Calculated properties

formula & symmetry & theory & result \\
\hline
hexagonal Hf5Sb3As & #193 & DFT (r2SCAN) & mass per unit volume 11.93 g cm⁻³; atomization energy per atom 5.37 eV per atom; total density of states (TDOS) at E_F 0.57 per eV per atom \\
(120) orthorhombic ordered CdSe0.75S0.25 surface & #31 & r2SCAN+rVV10 & γ_surf 0.5 J/m^2 \\